crystal  system  functional  result
WS2  recoiling W atom, 2H polytype, bonded to 6 S, 150-atom cell at 0 K, at r2SCAN+rVV10's lattice, kicked along [-1 0.73 0.27 -0.02], 55° from pointing at a bonded neighbour, on a line that passes 0.8 Å from the W atom 3.1 Å ahead, one trajectory after a recoil of 51.4 eV  r²SCAN molecular dynamics  time of maximum potential energy 170.7 fs; PKA displacement at the potential energy maximum 3.03 Å; closest approach between any two sulfur atoms in the cell 1.98 Å; closest approach between any sulfur atom and any tungsten atom in the cell 1.82 Å; closest approach between any two tungsten atoms in the cell 1.71 Å
tungsten(IV) selenide (WSe2)  tungsten recoil atom, 2H phase, Se coordination 6, 150 atoms, 0 K, r2SCAN+rVV10 a and c, Miller-Bravais recoil direction [-1 0.5 0.5 0.29], 24° from the nearest bond, impact parameter 1.0 Å relative to the Se atom 2.3 Å ahead, one trajectory, recoil energy 35.7 eV  r²SCAN molecular dynamics  time of maximum potential energy 195.3 fs; PKA displacement at the potential energy maximum 4.43 Å; closest approach between any two selenium atoms in the cell 1.93 Å; closest approach between any selenium atom and any tungsten atom in the cell 1.81 Å; closest approach between any two tungsten atoms in the cell 2.14 Å